We ran GFN1-xTB (tight binding) on InGa$_{3}$P$_{3}$Bi in R3m and found that its arithmetic mean of the Voigt and Reuss shear moduli is 25.50 GPa, its polycrystalline Young's modulus (Hill) is 66.98 GPa, its second-order elastic constant C$_{11}$ is 95.60 GPa, its second-order elastic constant C$_{12}$ is 43.84 GPa, its second-order elastic constant C$_{13}$ is 37.79 GPa and its second-order elastic constant C$_{33}$ is 108.5 GPa.
We ran SevenNet-l3i5 (machine-learned potential) on ordered SrS$_{0.25}$Se$_{0.75}$ in P4/mmm and found that its arithmetic mean of the Voigt and Reuss shear moduli is 22.24 GPa, its polycrystalline Young's modulus (Hill) is 56.98 GPa, its second-order elastic constant C$_{11}$ is 71.48 GPa, its second-order elastic constant C$_{12}$ is 38.27 GPa, its second-order elastic constant C$_{13}$ is 20.51 GPa and its second-order elastic constant C$_{33}$ is 88.97 GPa.
When Nb2TaMo3 in P2/m is calculated with SevenNet-0 (machine-learned potential), the arithmetic mean of the Voigt and Reuss shear moduli is 34.30 GPa, the polycrystalline Young's modulus (Hill) is 97.91 GPa, the Poisson's ratio (Hill) is 0.427, the aggregate compressional wave velocity V$_{P}$ is 5.036 km s⁻¹, the speed of sound (shear waves, polycrystal) is 1.793 km s⁻¹ and the θ$_{D}$ from the mean sound velocity is 236.0 K.
When Cd$_{2}$Zn$_{5}$STe$_{6}$ in R3m is calculated with PET-OMat-S (machine-learned potential), the arithmetic mean of the Voigt and Reuss shear moduli is 17.44 GPa, the polycrystalline Young's modulus (Hill) is 45.69 GPa, the second-order elastic constant C$_{11}$ is 63.75 GPa, the second-order elastic constant C$_{12}$ is 28.10 GPa, the second-order elastic constant C$_{13}$ is 24.13 GPa and the second-order elastic constant C$_{33}$ is 81.92 GPa.
When Pb$_{3}$HgTe$_{4}$ in Cmmm is calculated with GFN1-xTB (tight binding), the arithmetic mean of the Voigt and Reuss shear moduli is 43.48 GPa, the polycrystalline Young's modulus (Hill) is 111.8 GPa, the Poisson's ratio (Hill) is 0.286, the aggregate compressional wave velocity V$_{P}$ is 3.933 km s⁻¹, the speed of sound (shear waves, polycrystal) is 2.153 km s⁻¹ and the θ$_{D}$ from the mean sound velocity is 231.3 K.
When KNaPH in P3m1 is calculated with MACE-MPA-0 (machine-learned potential), the arithmetic mean of the Voigt and Reuss shear moduli is 9.15 GPa, the polycrystalline Young's modulus (Hill) is 23.84 GPa, the second-order elastic constant C$_{11}$ is 49.22 GPa, the second-order elastic constant C$_{12}$ is 24.82 GPa, the second-order elastic constant C$_{13}$ is 6.86 GPa and the second-order elastic constant C$_{33}$ is 24.38 GPa.
When ZnHfN2 in R-3m is calculated with PET-OMat-S (machine-learned potential), the arithmetic mean of the Voigt and Reuss shear moduli is 60.32 GPa, the polycrystalline Young's modulus (Hill) is 161.1 GPa, the relative total energy (P3m1 phase taken as zero) is 74.45 meV atom⁻¹ and the Poisson's ratio (Hill) is 0.336.
We ran PET-OMAD-S (machine-learned potential) on V$_{5}$Ru in Cmmm and found that its arithmetic mean of the Voigt and Reuss shear moduli is 67.45 GPa, its polycrystalline Young's modulus (Hill) is 182.3 GPa, its Poisson's ratio (Hill) is 0.351, its aggregate compressional wave velocity V$_{P}$ is 6.212 km s⁻¹, its speed of sound (shear waves, polycrystal) is 2.973 km s⁻¹ and its θ$_{D}$ from the mean sound velocity is 424.4 K.
We ran PET-MAD-S 1.6 (machine-learned potential) on MgLaAgAu in R3m and found that its arithmetic mean of the Voigt and Reuss shear moduli is 23.17 GPa, its polycrystalline Young's modulus (Hill) is 62.40 GPa, its second-order elastic constant C$_{11}$ is 103.2 GPa, its second-order elastic constant C$_{12}$ is 54.05 GPa, its second-order elastic constant C$_{13}$ is 51.34 GPa and its second-order elastic constant C$_{33}$ is 91.69 GPa.
We ran HSE12s on ordered Cs$_{0.2}$Rb$_{0.8}$I$_{0.4}$Cl$_{0.6}$ in Immm and found that its arithmetic mean of the Voigt and Reuss shear moduli is 5.85 GPa, its polycrystalline Young's modulus (Hill) is 15.03 GPa, its ω$_{max}$(Γ) of the simulation cell is 132.5 cm⁻¹, its formation energy referenced to the Immm phases of CsRb$_{4}$I$_{5}$ and CsRb$_{4}$Cl$_{5}$ is 30.30 meV atom⁻¹, its Poisson's ratio (Hill) is 0.285 and its aggregate compressional wave velocity V$_{P}$ is 2.480 km s⁻¹.
We ran DFT (PBEsol) on K4OBrI in I4mm and found that its arithmetic mean of the Voigt and Reuss shear moduli is 8.04 GPa, its polycrystalline Young's modulus (Hill) is 20.62 GPa, its second-order elastic constant C$_{11}$ is 34.79 GPa, its second-order elastic constant C$_{12}$ is 5.92 GPa and its second-order elastic constant C$_{13}$ is 7.40 GPa.
When Sr$_{6}$ZrO$_{8}$ in Fm-3m is calculated with PET-OMat-S+D3(BJ) (machine-learned potential), the arithmetic mean of the Voigt and Reuss shear moduli is 55.79 GPa, the polycrystalline Young's modulus (Hill) is 137.9 GPa, the second-order elastic constant C$_{11}$ is 167.9 GPa, the second-order elastic constant C$_{12}$ is 46.80 GPa, the second-order elastic constant C$_{44}$ is 52.82 GPa and the Poisson's ratio (Hill) is 0.236.
When Mg2Cd2Se3S in Imm2 is calculated with DFT (PBEsol), the arithmetic mean of the Voigt and Reuss shear moduli is 38.55 GPa, the polycrystalline Young's modulus (Hill) is 97.94 GPa, the ω$_{max}$(Γ) of the simulation cell is 240.7 cm⁻¹, the formation energy referenced to the I41/amd phases of MgCdS$_{2}$ and MgCdSe$_{2}$ is 8.848 meV atom⁻¹, the Poisson's ratio (Hill) is 0.270 and the aggregate compressional wave velocity V$_{P}$ is 4.746 km s⁻¹.
We ran DFT (PBEsol) on ordered Ba$_{0.5}$Ca$_{0.5}$AuBi in P-3m1 and found that its arithmetic mean of the Voigt and Reuss shear moduli is 23.81 GPa, its polycrystalline Young's modulus (Hill) is 61.07 GPa, its second-order elastic constant C$_{11}$ is 116.0 GPa, its second-order elastic constant C$_{12}$ is 57.77 GPa, its second-order elastic constant C$_{13}$ is 23.24 GPa and its second-order elastic constant C$_{33}$ is 45.40 GPa.
When Sr$_{2}$Sc$_{2}$O$_{5}$ in C2/m is calculated with MACE-MPA-0 (machine-learned potential), the arithmetic mean of the Voigt and Reuss shear moduli is 45.97 GPa, the polycrystalline Young's modulus (Hill) is 116.8 GPa, the Poisson's ratio (Hill) is 0.270, the aggregate compressional wave velocity V$_{P}$ is 5.907 km s⁻¹, the speed of sound (shear waves, polycrystal) is 3.316 km s⁻¹ and the θ$_{D}$ from the mean sound velocity is 443.2 K.
We ran PET-OMAD-S (machine-learned potential) on Mo3Pb in Pm-3n and found that its arithmetic mean of the Voigt and Reuss shear moduli is 94.10 GPa, its polycrystalline Young's modulus (Hill) is 246.7 GPa, its second-order elastic constant C$_{11}$ is 399.9 GPa, its second-order elastic constant C$_{12}$ is 126.1 GPa, its second-order elastic constant C$_{44}$ is 72.92 GPa and its Poisson's ratio (Hill) is 0.311.
When cubic double perovskite strontium aluminum tantalate is calculated with DFT (PBEsol), the arithmetic mean of the Voigt and Reuss shear moduli is 115.0 GPa, the polycrystalline Young's modulus (Hill) is 285.7 GPa, the second-order elastic constant C$_{11}$ is 325.1 GPa, the second-order elastic constant C$_{12}$ is 114.0 GPa and the second-order elastic constant C$_{44}$ is 121.8 GPa.
When AgAuBr$_{2}$Cl$_{2}$ in P-1 is calculated with rVV10, the arithmetic mean of the Voigt and Reuss shear moduli is 7.44 GPa, the polycrystalline Young's modulus (Hill) is 20.15 GPa, the ω$_{max}$(Γ) of the simulation cell is 308.4 cm⁻¹, the formation energy referenced to the C2/c phases of AgAuCl$_{4}$ and AgAuBr$_{4}$ is 2.392 meV atom⁻¹ and the Poisson's ratio (Hill) is 0.353.
When TaNbW$_{2}$C$_{3}$ in R3m is calculated with PET-MAD-S 1.6 (machine-learned potential), the arithmetic mean of the Voigt and Reuss shear moduli is 116.0 GPa, the polycrystalline Young's modulus (Hill) is 305.7 GPa, the second-order elastic constant C$_{11}$ is 450.0 GPa, the second-order elastic constant C$_{12}$ is 172.7 GPa, the second-order elastic constant C$_{13}$ is 205.4 GPa and the second-order elastic constant C$_{33}$ is 446.5 GPa.
We ran r2SCAN meta-GGA on KNO2 in C2 and found that its arithmetic mean of the Voigt and Reuss shear moduli is 5.54 GPa, its polycrystalline Young's modulus (Hill) is 15.21 GPa, its Poisson's ratio (Hill) is 0.372, its aggregate compressional wave velocity V$_{P}$ is 3.737 km s⁻¹ and its speed of sound (shear waves, polycrystal) is 1.686 km s⁻¹.
When CdPbTeO$_{6}$ in P312 is calculated with DFT (PBEsol), the arithmetic mean of the Voigt and Reuss shear moduli is 38.37 GPa, the polycrystalline Young's modulus (Hill) is 103.0 GPa, the second-order elastic constant C$_{11}$ is 220.9 GPa, the second-order elastic constant C$_{12}$ is 128.1 GPa and the second-order elastic constant C$_{13}$ is 64.10 GPa.
We ran PET-OMAD-S (machine-learned potential) on CsKMgSe2 in I-4m2 and found that its arithmetic mean of the Voigt and Reuss shear moduli is 4.27 GPa, its polycrystalline Young's modulus (Hill) is 11.69 GPa, its second-order elastic constant C$_{11}$ is 27.93 GPa, its second-order elastic constant C$_{12}$ is 18.89 GPa, its second-order elastic constant C$_{13}$ is 7.09 GPa and its second-order elastic constant C$_{33}$ is 19.27 GPa.
We ran DFT (PBEsol) on Cs$_{2}$TaOF$_{5}$ in I4mm and found that its arithmetic mean of the Voigt and Reuss shear moduli is 4.92 GPa, its polycrystalline Young's modulus (Hill) is 13.19 GPa, its second-order elastic constant C$_{11}$ is 20.74 GPa, its second-order elastic constant C$_{12}$ is 11.94 GPa and its second-order elastic constant C$_{13}$ is 10.01 GPa.
We ran DFT (PBEsol) on AlB$_{4}$N$_{5}$ in I-4m2 and found that its arithmetic mean of the Voigt and Reuss shear moduli is 268.8 GPa, its polycrystalline Young's modulus (Hill) is 636.0 GPa, its second-order elastic constant C$_{11}$ is 775.5 GPa, its second-order elastic constant C$_{12}$ is 36.63 GPa and its second-order elastic constant C$_{13}$ is 176.4 GPa.
We ran DFT (PBEsol) on Na2TlPSe4 in I-42m and found that its arithmetic mean of the Voigt and Reuss shear moduli is 5.18 GPa, its polycrystalline Young's modulus (Hill) is 14.44 GPa, its second-order elastic constant C$_{11}$ is 44.90 GPa, its second-order elastic constant C$_{12}$ is 17.57 GPa and its second-order elastic constant C$_{13}$ is 14.04 GPa.
We ran PET-OMAD-S (machine-learned potential) on AgZnAlS3 in Cm and found that its arithmetic mean of the Voigt and Reuss shear moduli is 24.48 GPa, its polycrystalline Young's modulus (Hill) is 65.97 GPa, its Poisson's ratio (Hill) is 0.347, its aggregate compressional wave velocity V$_{P}$ is 5.077 km s⁻¹, its speed of sound (shear waves, polycrystal) is 2.456 km s⁻¹ and its θ$_{D}$ from the mean sound velocity is 301.7 K.
We ran MACE-MPA-0 (machine-learned potential) on PbGaAlO$_{4}$ in P4/nbm and found that its arithmetic mean of the Voigt and Reuss shear moduli is 27.89 GPa, its polycrystalline Young's modulus (Hill) is 73.03 GPa, its second-order elastic constant C$_{11}$ is 107.6 GPa, its second-order elastic constant C$_{12}$ is 36.57 GPa, its second-order elastic constant C$_{13}$ is 20.32 GPa and its second-order elastic constant C$_{33}$ is 224.3 GPa.
When HfGaSe in P4/nmm is calculated with MACE-MPA-0 (machine-learned potential), the arithmetic mean of the Voigt and Reuss shear moduli is 54.53 GPa, the polycrystalline Young's modulus (Hill) is 138.2 GPa, the second-order elastic constant C$_{11}$ is 148.6 GPa, the second-order elastic constant C$_{12}$ is 96.04 GPa, the second-order elastic constant C$_{13}$ is 61.60 GPa and the second-order elastic constant C$_{33}$ is 157.4 GPa.
We ran rigid-ion Morse (force field) on Ba3Zr2SnO9 in P-3m1 and found that its arithmetic mean of the Voigt and Reuss shear moduli is 98.55 GPa, its polycrystalline Young's modulus (Hill) is 247.8 GPa, its second-order elastic constant C$_{11}$ is 296.4 GPa, its second-order elastic constant C$_{12}$ is 101.5 GPa, its second-order elastic constant C$_{13}$ is 111.7 GPa and its second-order elastic constant C$_{33}$ is 286.7 GPa.
When AcLuSe$_{3}$ in Cmcm is calculated with MACE-MPA-0 (machine-learned potential), the arithmetic mean of the Voigt and Reuss shear moduli is 28.54 GPa, the polycrystalline Young's modulus (Hill) is 73.24 GPa, the Poisson's ratio (Hill) is 0.283, the aggregate compressional wave velocity V$_{P}$ is 3.541 km s⁻¹, the speed of sound (shear waves, polycrystal) is 1.948 km s⁻¹ and the θ$_{D}$ from the mean sound velocity is 212.4 K.
We ran PET-OMat-S (machine-learned potential) on Al$_{4}$N$_{3}$P in Cm and found that its arithmetic mean of the Voigt and Reuss shear moduli is 82.64 GPa, its polycrystalline Young's modulus (Hill) is 207.9 GPa, its Poisson's ratio (Hill) is 0.258, its estimated Vickers hardness (empirical correlation) is 12.48 GPa, its aggregate compressional wave velocity V$_{P}$ is 9.306 km s⁻¹ and its speed of sound (shear waves, polycrystal) is 5.317 km s⁻¹.
When HfV$_{4}$Mo$_{3}$ in P4/mmm is calculated with PET-OMat-S (machine-learned potential), the arithmetic mean of the Voigt and Reuss shear moduli is 29.56 GPa, the polycrystalline Young's modulus (Hill) is 84.07 GPa, the second-order elastic constant C$_{11}$ is 222.0 GPa, the second-order elastic constant C$_{12}$ is 193.9 GPa, the second-order elastic constant C$_{13}$ is 136.3 GPa and the second-order elastic constant C$_{33}$ is 243.6 GPa.